Simulation summary

the TaLi$_2$SbO$_6$(11$\bar{2}$0) surface in R$\bar{3}$ (d$_{slab}$ = 5.2 Å) was studied in HSE06@PBE, where its theoretical smallest direct gap equals 4.206 eV.